Computed values

crystal; symmetry; case; method; E_surf [J/m^2]
Mo5Mn; P4/mmm, no. 123; (113) surface; DFT-r2SCAN; 3.0